Calculated properties

Formula & Space group & System & Method & Remark & Result & measured \\
\hline
Ga2NTe & R-3m & - & PET-OMat-S (machine-learned potential) & - & elastic tensor component C11 91.90 GPa; elastic tensor component C12 55.98 GPa; elastic tensor component C13 48.05 GPa; elastic tensor component C33 41.31 GPa; elastic tensor component C44 -8.85 GPa & - \\
Mn2Fe4CdSn & R-3m & - & MACE-MPA-0 (machine-learned potential) & - & volume 13.9 Å³ per atom & - \\
RbCdF3 & Pm-3m & under biaxial strain of -2.25% in the (110) plane & CHGNet 0.3.0+D3(BJ) (machine-learned potential) & - & energy relative to the unstrained structure 4.164 meV atom⁻¹; average in-plane stress (tensile positive) -1.820 GPa & - \\
Ir2PtCuAl8 & C222 & -1.2% uniaxial deformation along [001] & PBEsol & - & volume 15.5 Å³ per atom & - \\
TiSn3O8 & Pmmm & - & PBEsol & - & formation energy -1.84 eV/atom & - \\
Fe2Ni5 & R-3m & +0.75% biaxial strain in the (11-20) plane & EAM (force field) & - & volume 11.0 Å³ per atom & - \\
Ga2Al3As4Bi & R3m & - & PBE+D3(BJ) & - & formation energy -0.26 eV/atom & - \\
Sr2NBr & R-3m & - & PBEsol & without LO-TO splitting & highest phonon wavenumber at q = 0 (without LO–TO splitting) 373 cm^-1 & - \\
L12 Pt3Cd & - & - & PET-OMAD-S (machine-learned potential) & - & polycrystalline longitudinal elastic wave velocity vl 3.843 km s⁻¹; shear sound speed (polycrystalline) 1.762 km s⁻¹; Debye temperature (elastic) 236.0 K & - \\
CoNi3Si4 & Pmc21 & under biaxial strain of +2.4% in the (001) plane & PBEsol & - & DOS near EF (about ±0.4 eV) 0.308 states/eV per atom; energy relative to the unstrained structure 10.10 meV atom⁻¹; average in-plane stress (tensile positive) 5.716 GPa & - \\
Ti7NiSi8 & Pm & - & PBE & - & formation energy -0.65 eV/atom & - \\
fcc Al & - & - & PBEsol & - & DOS near EF (about ±0.2 eV) 0.384 states/eV per atom; average vF 14.91 10⁵ m/s; G_Hill 35.56 GPa; E_VRH 93.34 GPa; elastic tensor component C11 122.9 GPa; elastic tensor component C12 63.03 GPa & shear modulus 26 GPa (bulk), Young's modulus 70 GPa (thin rod), C11 108 GPa (fcc), C12 62 GPa (fcc, single crystal, 298 K) \\
Sc4PtZn & C2/m & - & LDA & - & formation energy -0.52 eV/atom & - \\
WS2 & - & sheet, in-plane strain: -0.8%, biaxial & Stillinger-Weber (force field) & without LO-TO splitting & highest phonon wavenumber at q = 0 (without LO–TO splitting) 486 cm^-1 & - \\
MgZn2Se3 & Imm2 & - & SevenNet-l3i5 (machine-learned potential) & - & bulk modulus 51 GPa & - \\
KLaTi2O6 & Amm2 & biaxially strained by +1% in the (001) plane, cell otherwise fixed & HSE06 & - & calculated electronic band gap 3.45 eV & - \\
Ba2MnTaO6 & P4/mmm & - & PBE & - & volume 13.7 Å³ per atom & - \\
bcc Fe & Im-3m & - & PBEsol & - & elastic tensor component C12 168.4 GPa; elastic tensor component C44 121.7 GPa; largest on-site spin moment 2.103 μB & C12 136 GPa (bcc, single crystal, 298 K), C44 116 GPa (α (ferrite), single crystal), ordered moment 2.18 μB (for Fe, spin moment, 3d plus 4s, neutron diffraction) \\
Fe2CoNi & Fm-3m & - & EAM (force field) & - & volume 11.5 Å³ per atom & - \\
hexagonal ReB2 & - & - & r2SCAN & - & DOS near EF (about ±0.2 eV) 0.196 states/eV per atom; melting temperature 2583 K & melting point 2400 °C \\
CdAl2Se2Te2 & C2 & -1.5% biaxial strain in the (001) plane & PBEsol & - & volume 28.0 Å³ per atom & - \\
Mg & Fm-3m & - & PBEsol & - & theoretical density 1.782 g/cm3; avg. NN distance rNN 3.176 Å; unit-cell parameter a 4.491 Å; shortest Mg–X distance (X any atom) 3.176 Å & Mg (HCP, P63/mmc): density 1.74 g/cm³ (298 K) \\
CuBiSCl2 & Cmcm & - & optB88-vdW & - & electron effective mass m* 0.41 mₑ & - \\
GeSi3O8 & C2 & -0.8% uniaxial deformation along [010] & PBEsol & - & electron effective mass m* 0.60 mₑ & - \\